Computed values

## CuAgSbO3 (space group Pc)
GW (G₀W₀@r2SCAN) results
theoretical lowest direct band-gap energy E_dir: 2.031 eV

## C10H6Te2 (space group P-1)
r2SCAN+D3(BJ) results
theoretical lowest direct band-gap energy E_dir: 2.217 eV

## BSe (space group P-3m1)
rev-vdW-DF2 results
theoretical lowest direct band-gap energy E_dir: 2.950 eV

## Rb2KNaCu2P2 (space group Pm)
HSE06 results
theoretical lowest direct band-gap energy E_dir: 1.849 eV